DFT results

HSE06 on r²SCAN geometries run on low-density a-InGaZnO4 (ρ = 5.24 g/cm³), O atom (bonded to 2 In and 1 Ga; 2.94 Å from the defect) at an O vacancy holding one H (charge +1; as H on metal; the missing O was bonded to 1 In, 1 Ga and 1 Zn; nearest metals In at 2.1 Å, Zn at 2.4 Å, Ga at 3.3 Å, In at 3.5 Å and Zn at 3.7 Å) (remark: such values missed their lab check; a learned potential made the glass; includes a lasting rearrangement of the glass) finished: NQCC C_Q for ¹⁷O = 5.58 MHz
HSE06 on r²SCAN geometries run on a-In-Ga-O (cation ratio In:Ga = 1:5), O atom (bonded to 1 In and 2 Ga; 3.90 Å from the defect) at interstitial H (charge -1; as a hydroxyl; nearest metals Ga at 2.5 Å, In at 2.6 Å, Ga at 2.7 Å, Ga at 3.0 Å and Ga at 3.1 Å) (remark: such values missed their lab check; a learned potential made the glass; metals trap two of the electrons, and in HSE06 such forms are almost never as stable as charge +1) finished: NQCC C_Q for ¹⁷O = 5.63 MHz
LAK on r²SCAN geometries run on amorphous In-Ga-Zn-O (In:Ga:Zn = 1:3:2), O atom (bonded to 1 Ga and 3 Zn; 3.85 Å from the defect) at interstitial H (charge +1; as a hydroxyl; nearest metals Ga at 2.3 Å, Zn at 2.4 Å, Ga at 3.3 Å, Zn at 3.3 Å and Zn at 3.4 Å) (remark: such values missed their lab check; a learned potential made the glass; the sign means little, as η is near 1) finished: NQCC C_Q for ¹⁷O = 1.83 MHz
HSE06 on r²SCAN geometries run on a-Ga-Zn-O (cation ratio Ga:Zn = 5:1), O atom (of a hydroxyl; neighbours Zn at 1.95 Å (which has 5 O), Ga at 1.96 Å (5 O); H at 0.969 Å; 0.97 Å from the defect) at interstitial H (charge -1; as a hydroxyl; nearest metals Zn at 2.4 Å, Ga at 2.4 Å, Ga at 2.9 Å, Ga at 3.1 Å and Ga at 3.6 Å) (remark: such values missed their lab check; a learned potential made the glass; metals trap two of the electrons, and in HSE06 such forms are almost never as stable as charge +1; includes a lasting rearrangement of the glass) finished: NQCC C_Q for ¹⁷O = 8.01 MHz, η (EFG) = 0.74
DFT-r2SCAN run on amorphous In-Ga-Zn-O (In:Ga:Zn = 10:1:1), O atom (bonded to 3 In and 1 Ga at 1.89 to 2.22 Å), sample 1, generated by quenching, no defect introduced (remark: such values missed their lab check; a learned potential made the glass) finished: NQCC C_Q for ¹⁷O = -1.80 MHz, η (EFG) = 0.67
DFT-r2SCAN run on amorphous In-Ga-Zn oxide (In:Ga:Zn = 2:1:2), O atom (bonded to 1 In, 1 Ga and 1 Zn; 2.83 Å from the defect) at an O vacancy holding one H (charge -1; as H on metal; the missing O was bonded to 2 In, 1 Ga and 1 Zn; nearest metals Zn at 1.9 Å, In at 2.0 Å, In at 2.5 Å, Ga at 2.6 Å and Zn at 3.2 Å) (remark: such values missed their lab check; a learned potential made the glass; metals trap two of the electrons, and in HSE06 such forms are almost never as stable as charge +1) finished: NQCC C_Q for ¹⁷O = 4.79 MHz, η (EFG) = 0.49
LAK on r²SCAN geometries run on amorphous In-Ga-Zn-O (In:Ga:Zn = 3:1:2), O atom (bonded to 3 In and 1 Ga; 2.99 Å from the defect) at an O vacancy (charge 0; the missing O was bonded to 3 In; nearest metals In at 1.8 Å, In at 1.8 Å, In at 2.1 Å, Ga at 3.6 Å and Zn at 3.7 Å) (remark: such values missed their lab check; a learned potential made the glass) finished: NQCC C_Q for ¹⁷O = 1.46 MHz
HSE06 on r²SCAN geometries run on amorphous In-Ga-Zn-O (In:Ga:Zn = 5:1:3), O atom (bonded to 2 In and 2 Zn; 2.58 Å from the defect) at interstitial H (charge -1; as H on metal; nearest metals Zn at 1.6 Å, Zn at 1.7 Å, Zn at 2.9 Å, In at 2.9 Å and Ga at 3.0 Å) (remark: such values missed their lab check; a learned potential made the glass; usually not the lowest form at this charge) finished: NQCC C_Q for ¹⁷O = -1.95 MHz